Within GAM, a neutral lanthanum-on-rhodium antisite in RhLa₂Si₃ [P6/mmm, no. 191] (24-atom cell) is found to have a density of states within about 0.4 eV of the Fermi level of 0.557 states/eV per atom.
Within PBEsol, Ni substituting for V in B2 VRu [Pm-3m] (1 in 16) is found to have a density of states within about 0.4 eV of the Fermi level of 1.270 states/eV per atom.
Within PBEsol, a neutral H interstitial in CaSc2Pd2 [P4/mbm] (30-atom cell) is found to have a density of states within about 0.4 eV of the Fermi level of 0.814 states/eV per atom.
InAu₂Ba [R3̄m, no. 166] was studied in r2SCAN+SOC, where its density of states within about 0.4 eV of the Fermi level equals 0.503 states/eV per atom.
A neutral cobalt-on-rhodium antisite in CoRhCaP₂ [I4̄m2, no. 119] (25-atom cell) was studied in HSE06, where its density of states within about 0.4 eV of the Fermi level equals 0.318 states/eV per atom, its spin polarisation near the Fermi level equals 13.96 %, its net spin moment of the cell equals 7.654 μB and its largest spin moment on one atom equals 1.480 μB.
Within LDA, Heusler Co₂FeGe [Fm3̄m, no. 225] is found to have a density of states within about 0.4 eV of the Fermi level of 1.290 states/eV per atom and a largest spin moment on one atom of 2.649 μB.
A neutral Ni interstitial in NiCr2S4 [Fd-3m] (28-atom cell) was studied in PBEsol (remark: doubtful), where its density of states within about 0.4 eV of the Fermi level equals 0.591 states/eV per atom, its spin polarisation near the Fermi level equals 26.07 %, its net spin moment of the cell equals 12.27 μB and its largest spin moment on one atom equals 2.477 μB.
A neutral antimony-on-gallium antisite (site 1 of 2) in ordered In₀.₅Ga₀.₅Sb [R3m, no. 160] (32-atom cell) was studied in HISS, where its density of states within about 0.4 eV of the Fermi level equals 0.115 states/eV per atom.
Within r2SCAN, a bismuth-on-gallium substitution in B2 GaCo (1 in 16) is found to have a density of states within about 0.4 eV of the Fermi level of 0.462 states/eV per atom, a spin polarisation near the Fermi level of 14.16 %, a net spin moment of the cell of 8.739 μB and a largest spin moment on one atom of 0.804 μB.
A neutral copper-on-aluminum antisite in Al₂Cu₂AgPt₃ [Pmmm, no. 47] (32-atom cell) was studied in r2SCAN+D3(BJ)+SOC, where its density of states within about 0.4 eV of the Fermi level equals 0.238 states/eV per atom.
Pb substituting for Bi in Ba2Au7Bi [P-4m2] (1 in 4) was studied in r2SCAN, where its density of states within about 0.4 eV of the Fermi level equals 0.326 states/eV per atom.
A barium-on-strontium substitution (site 2 of 4) in ordered Sr₀.₇Ca₀.₃ [P1̄, no. 2] (1 in 21) was studied in GAM, where its density of states within about 0.4 eV of the Fermi level equals 1.248 states/eV per atom.
Within AM05, AgV₂Zr₃ [P4/mmm, no. 123] is found to have a density of states within about 0.4 eV of the Fermi level of 1.389 states/eV per atom.
Within HSE12, IrCuAl6 [P4/mmm] is found to have a density of states within about 0.4 eV of the Fermi level of 0.318 states/eV per atom.
Within PBEsol, a neutral nickel-on-gallium antisite (12-fold site) in Ga₆Ni₄Y [P6̄m2, no. 187] (33-atom cell) is found to have a density of states within about 0.4 eV of the Fermi level of 0.448 states/eV per atom.
Within HSE06, Bi substituting for Ge in Mg3CuAl3Ge2 [P31m] (1 in 6) is found to have a density of states within about 0.4 eV of the Fermi level of 0.238 states/eV per atom.